## gaseous BrF3, name: bromine trifluoride
binary-encounter-Bethe (BEB) theory on G0W0 levels//ωB97X-D3(BJ) results
remark: not checked against measurements
⟨σ_ion v⟩ for Maxwellian electrons at kT_e = 2 eV: 3.4e-17 m³/s
⟨σ_ion v⟩ for Maxwellian electrons at kT_e = 3 eV: 4.6e-16 m³/s
⟨σ_ion v⟩ for Maxwellian electrons at kT_e = 5 eV: 4.5e-15 m³/s
⟨σ_ion v⟩ for Maxwellian electrons at kT_e = 10 eV: 3.3e-14 m³/s